DFT results

| Crystal | Space group | System | Functional | Theoretical E_gap [eV] | observed |
|---|---|---|---|---|---|
| Ni2AuGe | Fm-3m | - | SCAN | 0.00 | - |
| yttrium tantalate (YTaO4) | P-4m2 | 8 GPa | DFT-LDA | 2.29 | YTaO4 (phase not stated): optical gap = 5.1 eV (undoped, absorption and luminescence spectra) |